Computed values

CaF2-type NiSi₂, In substitutional on Si, substitution level 1/16 by DFT (LDA) (remark: doubtful: it includes the strain energy of another functional's geometry) => substitution energy E_sub 1.0 eV
ScGe₂SbSe₅, Sn substitutional on Sb in a sheet, substitution level 1/4 by DFT (r2SCAN) (remark: doubtful: it includes the strain energy of another functional's geometry) => substitution energy E_sub -0.3 eV
Ga₄TeSe₃ (P3m1, no. 156), S substitutional on Se (site 2 of 3), substitution level 1/12 by PBE+D3(BJ) (remark: doubtful) => substitution energy E_sub -0.2 eV
In2GaAlO6 (P-6m2), Pb substituting for In, 1 in 6 by PET-OMat-S (machine-learned potential) => substitution energy E_sub 2.4 eV
CSi₃ (R3m, no. 160), Sb substitutional on C, substitution level 1/7 by PET-OMAD-S (machine-learned potential) => substitution energy E_sub 0.2 eV
MgCd₂ZnSe₄ (I-4, no. 82), Al substitutional on Mg, substitution level 1/4 by PBE+D3(BJ) (remark: doubtful: it includes the strain energy of another functional's geometry) => substitution energy E_sub 1.7 eV
TiMoAl₆ (C2/m, no. 12), Cd substitutional on Al (next to 8 Al, 3 Mo and 1 Ti), substitution level 1/18 by PET-OMAD-S (machine-learned potential) => substitution energy E_sub 0.7 eV
ThBiSe (P4/nmm), Lu substituting for Th, 1 in 8 by r2SCAN+SOC (remark: doubtful: it includes the strain energy of another functional's geometry) => substitution energy E_sub 0.1 eV
Pt, Cu at a substitutional site, substitution level 1/27 by r2SCAN+SOC (remark: doubtful: it includes the strain energy of another functional's geometry) => substitution energy E_sub -0.5 eV
YCuAsP (P4/nmm), Zr substituting for Y, 1 in 8 by PET-OMat-S (machine-learned potential) => substitution energy E_sub 0.7 eV
2H-AlP, Si substitutional on P, substitution level 1/18 by DFT (PBEsol) => substitution energy E_sub 2.6 eV
InGaAl₂N₄ (Pm, no. 6), Si substitutional on Ga, substitution level 1/4 by DFT (PBEsol) => substitution energy E_sub -0.4 eV